First-principles data

Compound	Space group	Case	Theory	Result
C10H4Cl2N4S4	P21/c	-	B3PW91	theoretical smallest valence-to-conduction band gap at the same k-point 2.663 eV
Au1 Cd1 K1 S2	P2/c	using the KAuCdSe2 cell parameters	hybrid DFT (HSE06)	theoretical smallest valence-to-conduction band gap at the same k-point 3.298 eV
C22H12Se2	P1	-	HSE06+D3(BJ)	theoretical smallest valence-to-conduction band gap at the same k-point 1.823 eV; direction-averaged hole mass m_h (harmonic mean) 1.695 mₑ
Ca1 I4 K2	I4/mmm	-	MS-B86bl	theoretical smallest valence-to-conduction band gap at the same k-point 4.373 eV
Pb3 Se4 Sn1	C2/m	at p = 3 GPa	PBE0	theoretical smallest valence-to-conduction band gap at the same k-point 0.713 eV
Ni1 Pt1 Si2 Zr2	R3m	-	DFT (PBEsol)	theoretical smallest valence-to-conduction band gap at the same k-point 1.187 eV
As2 B1 Ga2 P1	Imm2	-	SOGGA11-X	theoretical smallest valence-to-conduction band gap at the same k-point 3.176 eV
C10H6O6	C2/c	at 0.5 GPa	HISS	theoretical smallest valence-to-conduction band gap at the same k-point 3.506 eV